alpha-Al2O3 (R-3c), Mg on Al's site next to a vacancy of Al, in its lowest form at each charge; HSE06 (remark: the pair may not be bound; the supercell may bias an open shell's anisotropy; a charge isn't stable at this strain; not checked against measurements); defect level E(-2/-3) − E_v, (001) biaxial strain of +2% 1.651 eV